Relaxed structures from a DFT study of interstitial H at the As core of the 90° Shockley partial in AlAs (F-43m)

They can include metastable forms and reference structures, such as a clean host or a free molecule. Learned potentials proposed many of the starting structures, and made any amorphous part.

The defect in the dipole's cell (Al288As288H, charge +1), relaxed in r2SCAN:
577
Lattice="19.6482 -19.728 0.0167 22.0094 19.728 -0.0284 0 0 16.0645" pbc="T T T"
Al 22.732 -16.018 0.014
As 22.633 -13.558 0.008
As 10.989 -10.277 0.014
As 24.898 -10.243 0.003
Al 20.303 -9.451 0.006
As 20.344 -6.988 0.005
As 27.231 -6.987 0.008
Al 22.665 -6.156 0.007
Al 29.543 -6.201 0.025
Al 8.618 -6.135 0.012
As 8.536 -3.666 0.016
As 22.796 -3.693 0.006
As 29.608 -3.738 0.023
Al 3.823 -2.867 0.007
Al 18.215 -2.882 0.004
Al 25.126 -2.86 0.008
As 18.57 -0.435 -0.002
Al 1.118 0.418 0.009
Al 20.903 0.421 0.003
As 21.189 2.873 0
Al 23.527 3.711 0.005
Al 16.675 3.752 -0.001
As 30.646 6.123 0.014
As 16.74 6.19 0.003
As 23.634 6.171 0.001
Al 19.046 7 -0.001
Al 25.968 6.983 0.008
Al 32.988 6.959 -0.009
As 12.152 9.441 -0.004
As 19.065 9.451 0
As 26.002 9.45 -0.003
Al 14.466 10.207 0.01
Al 21.368 10.282 -0.008
Al 28.33 10.273 0.005
As 14.448 12.64 0.034
As 21.329 12.741 -0.017
As 28.308 12.744 -0.011
Al 23.636 13.566 -0.018
As 3.462 -0.418 0.074
Al 7.989 0.433 0.063
Al 30.631 3.644 0.057
Al 31.935 -3.033 0.171
Al 14.06 0.636 0.166
As 32.523 -0.626 0.596
Al 11.519 0.648 1.535
As 34.817 -0.623 1.683
As 12.252 -3.608 1.87
As 10.957 2.985 1.94
As 16.981 -16.847 2.003
Al 19.292 -16.016 2.014
As 19.176 -13.559 2.013
As 26.063 -13.515 1.996
Al 14.477 -12.775 2.012
Al 21.485 -12.733 2.015
As 14.478 -10.29 2.009
As 21.455 -10.274 2.012
As 28.333 -10.257 2.002
Al 16.814 -9.46 2.014
Al 30.644 -9.494 2.016
Al 9.826 -9.423 2.028
Al 23.761 -9.436 2.015
As 30.635 -7.063 2.031
As 16.861 -6.986 2.017
As 23.797 -6.981 2.013
As 9.839 -6.925 2.018
Al 19.201 -6.168 2.015
Al 26.107 -6.159 2.015
Al 12.188 -6.1 1.955
As 5.043 -3.672 2.022
As 19.338 -3.703 2.019
As 26.214 -3.701 2.017
Al 35.168 -3.057 1.978
Al 14.678 -2.858 1.978
Al 21.685 -2.861 2.016
Al 28.532 -2.903 2.035
As 15.184 -0.429 2.045
As 22.036 -0.411 2.001
As 28.828 -0.442 2.008
Al 17.502 0.42 2.006
Al 24.411 0.42 1.983
Al 39.34 0.43 1.959
As 4.231 2.871 2
As 17.751 2.871 2.005
As 24.692 2.874 2.001
Al 34.193 3.571 1.992
Al 20.068 3.708 2.007
Al 27.067 3.663 2.022
Al 6.482 3.77 1.972
Al 13.232 3.828 2.001
As 27.14 6.139 2.009
As 34.15 6.072 1.989
As 20.173 6.164 2.006
As 13.292 6.25 2.008
Al 29.485 6.947 2.04
Al 8.703 7.037 1.962
Al 15.608 6.998 2.014
Al 22.489 6.999 2.008
As 15.615 9.434 2.025
As 29.513 9.437 2.012
As 22.523 9.461 2.002
Al 17.912 10.259 2.008
Al 24.842 10.287 2.003
As 17.872 12.71 2.004
As 24.816 12.754 1.993
Al 20.163 13.549 1.991
Al 27.137 13.588 1.998
As 20.049 16.007 1.973
Al 22.335 16.849 1.975
As 22.016 19.305 1.983
Al 32.951 -6.348 2.078
Al 7.364 -2.799 2.055
Al 4.663 0.429 2.054
As 31.755 2.807 2.096
As 32.931 -3.936 2.169
As 7.06 -0.344 2.181
Al 31.099 0.426 2.255
H 33.293 -0.696 3.688
As 11.813 -0.423 3.74
Al 11.178 -2.813 3.933
As 38.145 -0.427 3.91
Al 35.759 0.392 3.881
As 20.451 -16.852 4.02
Al 22.747 -16.018 4.029
As 15.675 -13.578 4.015
As 22.634 -13.563 4.023
Al 18.001 -12.748 4.019
Al 24.926 -12.724 4.02
As 10.991 -10.293 4.027
As 17.981 -10.283 4.018
As 24.891 -10.274 4.02
Al 20.303 -9.457 4.019
Al 27.191 -9.461 4.015
Al 13.315 -9.427 4.01
As 20.35 -6.995 4.018
As 27.195 -7.022 4.025
As 13.34 -6.932 3.992
Al 29.5 -6.258 4.039
Al 22.668 -6.155 4.021
Al 15.697 -6.142 4.019
Al 8.682 -6.035 4.03
As 36.286 -3.763 4.03
As 15.798 -3.666 4.025
As 22.803 -3.698 4.019
As 8.71 -3.511 4.035
Al 3.805 -2.873 4.02
Al 18.185 -2.87 4.018
Al 25.13 -2.859 4.036
As 3.485 -0.417 4.028
As 18.535 -0.42 4.048
As 25.466 -0.414 4.018
Al 1.149 0.424 4
Al 14.084 0.428 4.043
Al 20.897 0.42 4.014
As 35.443 2.837 3.985
As 14.325 2.883 3.976
As 21.195 2.872 4.011
As 7.558 3.015 4.006
Al 16.63 3.703 4.008
Al 23.537 3.705 4.011
Al 37.784 3.685 3.976
Al 9.836 3.825 3.979
As 16.724 6.153 4.018
As 23.644 6.17 4.009
As 9.852 6.257 3.965
Al 32.987 6.938 4.008
Al 12.149 7.043 4.01
Al 19.031 6.979 4.013
Al 25.979 6.993 4.012
As 19.057 9.433 4.011
As 12.15 9.471 4.016
As 26.021 9.468 4.006
Al 14.469 10.217 4.041
Al 21.361 10.272 4.009
Al 28.353 10.305 4.013
As 21.322 12.731 3.999
As 28.361 12.797 4.001
Al 16.723 13.508 4.018
Al 23.628 13.559 3.998
As 23.511 16.018 3.985
Al 18.887 16.848 3.972
As 29.489 -3.832 4.064
Al 27.834 0.362 4.131
As 28.209 2.827 4.05
Al 30.607 3.6 4.125
As 30.647 6.092 4.066
As 14.451 12.646 4.075
Al 31.769 -3.114 4.157
As 31.884 -0.675 4.276
Al 8.045 0.621 4.28
Al 10.367 0.644 5.387
Al 39.315 0.418 5.934
As 10.973 2.964 5.943
As 16.959 -16.857 6.015
Al 19.279 -16.027 6.025
As 19.168 -13.567 6.029
As 26.064 -13.513 6.042
Al 14.502 -12.747 6.024
Al 21.479 -12.74 6.03
As 14.488 -10.272 6.014
As 21.449 -10.28 6.029
As 28.339 -10.255 6.022
Al 16.821 -9.454 6.022
Al 30.647 -9.474 6.041
Al 9.826 -9.427 6.034
Al 23.754 -9.441 6.025
As 16.865 -6.987 6.016
As 23.789 -6.987 6.031
As 9.84 -6.928 6.033
Al 19.202 -6.17 6.022
Al 26.099 -6.165 6.035
Al 12.187 -6.097 6.018
As 5.019 -3.704 6.019
As 19.332 -3.709 6.016
As 26.203 -3.719 6.046
As 12.247 -3.6 6.021
Al 21.675 -2.869 6.021
Al 35.139 -2.919 6.029
Al 7.329 -2.825 6.03
As 29.067 -0.475 6.047
As 34.886 -0.453 5.978
As 21.999 -0.419 6.018
Al 24.334 0.426 6.011
As 4.225 2.877 6.029
As 17.734 2.863 6.019
As 24.67 2.879 6.024
Al 20.061 3.696 6.018
Al 27.034 3.697 6.034
Al 34.25 3.652 6.033
Al 6.484 3.771 6.037
Al 13.247 3.768 5.968
As 34.187 6.127 6.014
As 13.289 6.205 6.001
As 20.17 6.155 6.019
As 27.125 6.165 6.027
Al 8.709 7.034 5.986
Al 15.598 6.985 6.025
Al 22.488 6.988 6.017
As 15.614 9.424 6.045
As 22.52 9.45 6.014
As 29.508 9.449 6.026
Al 17.914 10.245 6.019
Al 24.839 10.274 6.013
As 17.882 12.693 6.013
As 24.807 12.738 6.004
Al 20.165 13.554 6.005
Al 27.126 13.564 6.004
As 20.049 16.016 5.985
Al 22.337 16.856 5.991
As 22.027 19.316 5.972
As 30.643 -7.041 6.051
Al 32.949 -6.283 6.097
Al 14.656 -2.84 6.056
Al 28.492 -2.826 6.062
As 6.806 -0.414 6.136
As 14.999 -0.382 6.149
Al 4.515 0.421 6.078
Al 17.395 0.419 6.06
As 31.914 2.779 6.138
Al 29.472 6.964 6.051
As 32.919 -3.849 6.162
Al 32.547 0.381 6.381
As 10.352 -0.394 7.705
Al 10.862 -2.821 7.947
Al 27.791 0.374 7.902
Al 36.009 0.406 7.92
Al 9.869 3.802 7.948
As 20.439 -16.855 8.036
Al 22.732 -16.018 8.045
As 15.681 -13.562 8.036
As 22.633 -13.559 8.04
Al 18.006 -12.738 8.038
Al 24.916 -12.69 8.035
As 10.984 -10.289 8.046
As 17.977 -10.274 8.036
As 24.896 -10.245 8.035
Al 13.318 -9.454 8.026
Al 20.3 -9.454 8.036
Al 27.203 -9.439 8.029
As 13.364 -6.974 8.006
As 20.337 -6.992 8.036
As 27.226 -6.992 8.039
Al 15.714 -6.171 8.029
Al 22.657 -6.16 8.036
Al 8.618 -6.135 8.042
As 36.291 -3.797 8.008
As 8.536 -3.666 8.046
As 15.844 -3.706 8.025
As 22.774 -3.701 8.038
Al 3.824 -2.867 8.037
Al 18.209 -2.886 8.03
Al 25.094 -2.857 8.03
As 18.558 -0.438 8.023
As 25.424 -0.411 8.023
As 38.308 -0.436 7.988
Al 1.122 0.419 8.041
Al 20.886 0.421 8.018
As 28.19 2.833 8.031
As 35.479 2.833 8.032
As 7.633 2.891 8.02
As 21.186 2.871 8.028
As 14.351 3.03 8.018
Al 16.677 3.749 8.028
Al 23.525 3.709 8.029
Al 37.799 3.705 8.01
As 9.854 6.234 7.988
As 16.742 6.187 8.033
As 23.633 6.169 8.03
Al 32.975 6.942 8.021
Al 12.157 7.009 8.01
Al 19.048 6.997 8.028
Al 25.965 6.987 8.035
As 12.155 9.441 8.019
As 19.066 9.448 8.029
As 26.001 9.453 8.027
Al 21.37 10.279 8.022
Al 28.33 10.271 8.034
As 21.33 12.739 8.013
As 28.308 12.743 8.019
Al 16.728 13.487 8.017
Al 23.637 13.564 8.012
As 23.525 16.024 7.999
Al 18.897 16.827 8.002
Al 29.533 -6.201 8.056
As 29.585 -3.751 8.057
As 3.465 -0.418 8.105
Al 7.99 0.433 8.093
Al 30.592 3.583 8.099
As 30.64 6.081 8.053
Al 14.462 10.227 8.052
As 14.437 12.667 8.09
Al 31.896 -3.03 8.226
Al 14.064 0.634 8.194
As 32.435 -0.623 8.708
Al 11.52 0.647 9.566
As 34.748 -0.62 9.754
As 12.251 -3.609 9.901
As 16.988 -16.846 10.035
Al 19.297 -16.015 10.046
As 19.177 -13.558 10.044
As 26.064 -13.518 10.027
Al 14.472 -12.777 10.044
Al 21.485 -12.734 10.047
As 14.473 -10.292 10.041
As 21.452 -10.276 10.043
As 28.335 -10.263 10.031
Al 16.81 -9.462 10.046
Al 30.651 -9.509 10.041
Al 23.757 -9.441 10.045
As 30.643 -7.083 10.046
As 16.854 -6.99 10.049
As 23.787 -6.987 10.044
As 9.838 -6.925 10.049
Al 19.193 -6.172 10.046
Al 26.097 -6.171 10.042
Al 12.187 -6.101 9.986
As 26.185 -3.715 10.039
Al 35.149 -3.044 10.023
Al 14.677 -2.86 10.01
Al 21.661 -2.867 10.045
As 28.772 -0.459 9.98
As 21.961 -0.413 10.045
Al 17.502 0.417 10.037
Al 24.301 0.435 10.015
Al 39.366 0.433 10.001
As 4.232 2.87 10.031
As 17.75 2.867 10.035
As 24.668 2.882 10.042
As 10.958 2.984 9.971
Al 34.185 3.574 10.033
Al 20.067 3.704 10.037
Al 27.043 3.682 10.041
Al 6.483 3.768 10.004
Al 13.233 3.827 10.032
As 34.142 6.072 10.023
As 13.293 6.249 10.038
As 20.174 6.161 10.037
As 27.128 6.152 10.045
Al 8.704 7.033 9.993
Al 15.609 6.995 10.043
Al 22.488 6.998 10.037
As 29.511 9.434 10.042
As 22.524 9.46 10.032
Al 17.915 10.254 10.038
Al 24.842 10.288 10.033
As 17.879 12.704 10.033
As 24.817 12.754 10.024
Al 20.168 13.545 10.024
Al 27.138 13.588 10.028
As 20.058 16.002 10.007
Al 22.342 16.847 10.008
As 22.035 19.304 10.021
Al 9.823 -9.424 10.056
Al 32.936 -6.305 10.138
As 5.045 -3.672 10.052
As 19.32 -3.708 10.052
Al 28.496 -2.918 10.052
Al 7.366 -2.8 10.086
As 15.182 -0.43 10.077
Al 4.667 0.429 10.085
Al 29.48 6.942 10.063
As 15.617 9.432 10.053
As 7.063 -0.344 10.212
As 31.749 2.765 10.154
As 32.893 -3.873 10.259
Al 31.024 0.396 10.443
As 11.814 -0.423 11.773
As 38.143 -0.425 11.931
Al 35.757 0.412 11.862
As 15.679 -13.572 12.046
Al 18.004 -12.745 12.05
As 17.98 -10.282 12.049
Al 27.185 -9.481 12.044
Al 13.314 -9.424 12.042
As 13.338 -6.93 12.024
As 29.482 -3.917 12.042
As 36.297 -3.775 12.048
As 22.78 -3.703 12.05
Al 25.101 -2.874 12.045
Al 11.179 -2.812 11.966
As 25.374 -0.418 12.034
Al 1.163 0.425 12.034
Al 27.687 0.409 11.96
As 14.325 2.882 12.009
As 35.457 2.853 12.014
As 7.557 3.013 12.038
Al 16.631 3.699 12.04
Al 23.523 3.716 12.046
Al 37.798 3.694 12.004
Al 9.836 3.823 12.011
As 16.725 6.148 12.046
As 23.638 6.178 12.046
As 9.852 6.255 11.997
Al 32.984 6.947 12.038
Al 12.15 7.038 12.042
Al 19.033 6.975 12.044
Al 25.972 7.002 12.047
As 19.06 9.428 12.041
As 12.15 9.465 12.049
As 26.019 9.474 12.041
Al 21.363 10.269 12.041
Al 28.352 10.309 12.042
As 21.328 12.728 12.031
As 28.361 12.799 12.032
Al 16.73 13.499 12.045
Al 23.632 13.557 12.03
As 23.518 16.016 12.018
Al 18.894 16.849 11.998
As 20.454 -16.853 12.052
Al 22.749 -16.021 12.061
As 22.632 -13.566 12.055
Al 24.924 -12.732 12.051
As 10.988 -10.286 12.059
As 24.884 -10.284 12.051
Al 20.302 -9.458 12.051
As 20.343 -6.997 12.05
As 27.183 -7.047 12.05
Al 29.5 -6.332 12.054
Al 22.66 -6.161 12.05
Al 15.695 -6.142 12.052
Al 8.683 -6.034 12.061
As 15.794 -3.666 12.06
As 8.711 -3.511 12.068
Al 3.81 -2.874 12.052
Al 18.18 -2.871 12.056
As 3.495 -0.418 12.062
As 18.517 -0.42 12.092
Al 14.085 0.427 12.077
Al 20.87 0.424 12.068
As 28.198 2.838 12.07
As 21.185 2.874 12.05
As 30.641 6.101 12.096
Al 14.47 10.21 12.067
As 14.457 12.64 12.099
Al 30.613 3.614 12.153
Al 31.699 -3.049 12.26
Al 8.045 0.62 12.313
As 31.177 -0.63 12.776
Al 10.366 0.643 13.42
As 28.887 -0.611 13.837
As 34.846 -0.484 13.894
As 16.965 -16.856 14.043
As 14.493 -10.262 14.047
As 16.868 -6.982 14.05
Al 28.472 -3.031 14.043
Al 35.138 -2.948 14.034
Al 39.321 0.418 13.952
As 10.972 2.963 13.976
Al 13.246 3.768 14.001
As 13.288 6.204 14.036
As 34.197 6.155 14.042
Al 8.708 7.029 14.019
Al 17.916 10.239 14.049
Al 24.839 10.276 14.049
As 17.888 12.686 14.041
As 24.808 12.739 14.039
Al 20.169 13.552 14.034
Al 27.127 13.564 14.037
As 20.055 16.015 14.01
Al 22.342 16.856 14.021
As 22.031 19.315 13.999
Al 19.283 -16.027 14.057
As 19.168 -13.567 14.061
As 26.063 -13.515 14.075
Al 14.513 -12.734 14.055
Al 21.478 -12.743 14.063
As 21.445 -10.284 14.061
As 28.338 -10.261 14.055
Al 23.75 -9.452 14.057
Al 30.648 -9.488 14.077
Al 9.826 -9.422 14.067
Al 16.826 -9.449 14.055
As 30.643 -7.056 14.085
As 23.776 -6.999 14.061
As 9.841 -6.924 14.066
Al 32.95 -6.304 14.116
Al 19.205 -6.167 14.057
Al 26.087 -6.202 14.062
Al 12.187 -6.094 14.051
As 26.158 -3.753 14.062
As 5.02 -3.704 14.053
As 19.335 -3.706 14.053
As 12.247 -3.598 14.055
Al 21.678 -2.866 14.06
Al 7.33 -2.825 14.063
Al 14.656 -2.839 14.092
As 22.003 -0.416 14.063
Al 4.517 0.421 14.114
Al 17.39 0.421 14.105
Al 24.334 0.441 14.056
As 4.224 2.876 14.063
As 17.732 2.864 14.056
As 24.664 2.889 14.058
Al 20.057 3.699 14.057
Al 27.025 3.701 14.055
Al 34.275 3.689 14.056
Al 6.484 3.769 14.07
As 20.168 6.158 14.056
As 27.125 6.167 14.059
Al 15.6 6.977 14.053
Al 22.485 6.992 14.054
Al 29.468 6.98 14.078
As 15.618 9.413 14.068
As 22.52 9.452 14.05
As 29.506 9.46 14.056
As 32.921 -3.869 14.176
As 6.808 -0.414 14.17
As 14.996 -0.38 14.187
As 31.944 2.829 14.166
Al 32.624 0.445 14.418
As 10.351 -0.394 15.738
Al 35.987 0.398 15.861
As 13.368 -6.968 16.04
As 36.297 -3.803 16.02
Al 10.861 -2.82 15.981
As 25.546 -0.413 16
As 38.292 -0.436 15.991
Al 27.934 0.419 15.994
As 35.48 2.827 16.045
As 28.236 2.862 16.039
Al 37.803 3.701 16.036
Al 9.868 3.802 15.982
As 9.852 6.233 16.023
Al 12.155 7.01 16.047
Al 16.732 13.479 16.041
As 23.524 16.026 16.033
Al 18.9 16.827 16.021
As 20.439 -16.855 16.07
As 15.683 -13.564 16.066
Al 18.007 -12.738 16.071
Al 24.917 -12.689 16.068
As 17.98 -10.273 16.068
Al 13.324 -9.447 16.06
Al 27.206 -9.437 16.062
Al 15.718 -6.167 16.063
As 15.849 -3.702 16.06
As 7.632 2.891 16.054
As 14.35 3.031 16.052
